- In6Se5S, 2D slab, uniaxial strain of -1% parallel to the shortest primitive vector: GGA-PBEsol (remark: doubtful) ionization energy 6.10 eV
- KBiCl4, 2D slab, constrained to the AgBiCl4 lattice: r²SCAN ionization energy 7.82 eV
- ZnSiCl6, 2D slab: GGA-PBEsol ionization energy 7.48 eV
- ordered GeS0.5Se0.5, 2D slab, in-plane ε_xx = ε_yy = -2%: GGA-PBE (remark: doubtful) ionization energy 4.02 eV
- Li4OI2, 2D slab, in-plane ε_xx = ε_yy = +2.25%: LDA ionization energy 6.32 eV
- SnSe2, 2D slab: PBE+D3(BJ) ionization energy 5.96 eV
- ordered In0.5Ga0.5S, 2D slab: PBE0@PBE (remark: doubtful) ionization energy 7.07 eV
- NaSbSeTe, sheet, +2.4% uniaxial strain along a shortest lattice vector: r²SCAN+D3(BJ) ionization energy 4.87 eV
- Sn2GeSe6, sheet, +3% biaxial strain in its plane: GGA-PBE ionization energy 6.38 eV
- ordered Cd0.5Zn0.5F2, 2D slab: LAK ionization energy 9.17 eV
- MoTe2, 2D slab, uniaxial strain of +4.8% parallel to the shortest primitive vector: LDA ionization energy 5.20 eV
- GaTe, 2D slab, in-plane ε_xx = ε_yy = +3%: LDA ionization energy 5.42 eV
- SnSSe, 2D slab, in-plane ε_xx = ε_yy = +2%: RPBE+D3+SOC (remark: doubtful) ionization energy 6.31 eV
- GeSb2SeTe3, sheet, +1% biaxial strain in its plane: HSE06@PBE (remark: doubtful) ionization energy 4.85 eV
- GaSe, 2D slab: r²SCAN ionization energy 6.07 eV
- ordered InSe0.5S0.5, 2D slab: HSE (remark: doubtful) ionization energy 6.80 eV